## Au6YSi2 in P4/mmm
r2SCAN results
bulk modulus: 131 GPa

## chromium tantalate (CrTaO4) in I41md
r²SCAN+rVV10 results
net magnetic moment: 0.00 μB per atom